DFT (r2SCAN) run on InAs(100)/Ru2Si interface finished: interface energy per unit area = 1.23 J m⁻²
DFT (r2SCAN) run on Si(110)/Zr6FeAl2 interface finished: interface energy per unit area = 0.21 J m⁻²
DFT (r2SCAN) run on α-Ga2O3(0001)/HfC interface finished: interface energy per unit area = -2.45 J m⁻²
DFT (r2SCAN) run on Si(111)/PtSi interface finished: interface energy per unit area = 0.82 J m⁻²
DFT (r2SCAN) run on IrSi on GaP(001) finished: interface energy per unit area = 1.57 J m⁻²
DFT (r2SCAN) run on ScPt3 on Ge(111) finished: interface energy per unit area = 0.33 J m⁻²
DFT (r2SCAN) run on ZnO(0001)/HfH2 interface finished: interface energy per unit area = -5.45 J m⁻²
DFT (r2SCAN) run on WB2 on diamond(111) finished: interface energy per unit area = 3.88 J m⁻²
DFT (r2SCAN) run on GaAs(100)/ScIr interface finished: interface energy per unit area = 0.38 J m⁻²
DFT (r2SCAN) run on InAlAs2(110)/LaSi2 interface finished: interface energy per unit area = -0.15 J m⁻²
DFT (r2SCAN) run on AlN(0001)/ScPd2Ga interface finished: interface energy per unit area = 1.55 J m⁻²
DFT (r2SCAN) run on Ge(100)/ScRh3 interface finished: interface energy per unit area = -0.28 J m⁻²
DFT (r2SCAN) run on CdTe(001)/Ti interface finished: interface energy per unit area = 0.11 J m⁻²
DFT (r2SCAN) run on ZnSe(001)/VP4 interface finished: interface energy per unit area = 1.23 J m⁻²
DFT (r2SCAN) run on H-terminated diamond(111)/NbB interface finished: interface energy per unit area = 2.18 J m⁻²
DFT (r2SCAN) run on Si(110)/HfRh interface finished: interface energy per unit area = -0.03 J m⁻²